Calculated properties

compound	symmetry	system	theory	theoretical band gap [eV]	experimental value
NaBiAsBr	R3m, #160	2D sheet, layer number N = 1	vdW-DF	0.39	-
NiAg	P-6m2	(11-20) surface, 6.7 Å film	r²SCAN	0.00	-
Sb4Se3Te3	C2/m, #12	-	HSE03	0.00	Sb2Se1.5Te1.5 (alloy): optical gap = 0.09 eV (optical properties)
HfZrNb2O8	I-42m, #121	-	GGA-PBE	0.00	-
alpha-quartz GeO2 (0001) surface	-	film thickness 7.6 Å	PBE0@PBE	5.35	bulk GeO2 (hexagonal, quartz type, P3121): band gap = 6.6 eV
rock-salt PbSe	Fm-3m	(001) surface, 12.5 Å film	HSE	1.57	bulk PbSe (rocksalt, Fm-3m): band gap = 0.26 eV (direct)
SnGeSe2	Pmc21	-	r²SCAN	0.97	-
Hf2TiS6	C2/m, #12	2D sheet, 2L	vdW-DF-cx	0.58	-
anatase HfO2 (100) surface	-	film thickness 8.0 Å	HSE06@PBE	6.02	bulk HfO2 (amorphous): band gap = 5.7 eV (electron energy loss spectroscopy)
K2MgCl4	I4/mmm	(100) surface, 4.9 Å film	HSE06@PBE	6.04	-
Ta5Nb	P2/m, #10	-	r2SCAN+D3(BJ)-ATM	0.00	-
2H-WTe2	-	2D sheet, 2L	rev-vdW-DF2	1.02	WTe2 (1T', 6-layer polytype): band gap = 0.06 eV (quantum spin Hall monolayer on bilayer graphene/6H-SiC, scanning tunneling spectroscopy)
Pb2Sn4Se3Te3 (110) surface	P2/m, #10	film thickness 11.3 Å	GGA-PBEsol	0.22	-
InScGaAlO6	Cm, #8	-	HSE	4.49	-
RhCo	-	slab model of the (100) surface, film thickness ca. 8 Å, {0001} surface in the underlying hexagonal setting, Ni substitution at the outermost Co positions	GGA-PBE	0.00	-
NiTe	-	slab model of the (11-20) surface, roughly 8 Å in thickness, outermost Te sites occupied by S	GGA-PBEsol	0.00	-
CuAu-ordered AlGaN2	P-4m2	-	rSCAN	3.49	-
Sc2O3	-	slab model of the (0001) surface, thickness: approx. 7 Å	GGA-PBE	4.76	-
HfNF (110) surface	F-43m, #216	film thickness 9.1 Å	HSE06@PBE	4.27	-
K2Li8TaNbO10	P1, #1	-	HSE	5.70	-
WMoO6	Amm2, #38	-	HSE06@PBE	1.81	-
PtSTe (11-20) surface	P3m1, #156	film thickness 9.6 Å	DFT-LDA	0.00	-
RuTaO4	Cmmm	-	DFT-LDA	0.00	-
Na2ClBr (11-20) surface	R-3m, #166	film thickness 10.4 Å	GGA-PBE	3.83	-